First-principles data

Compound, Case, Theory, Remark, Average length of the stretching bonds [angstrom], Cartesian IFC between the bonded atoms in the bond direction [eV/Å²]
bare silicon (001) surface with a 2×1 reconstruction, "band of the antisymmetric Si-H stretch of SiH3 bonded to Ge (2 modes per cell) at the reacting site after the step SiH4(g) → SiH3* + H* (at neighbouring atoms of two dimers in one row (bare Si and bare Ge)), 2.4 nm² surface cell", r²SCAN+rVV10, the product may have lower forms, 1.483, 16.9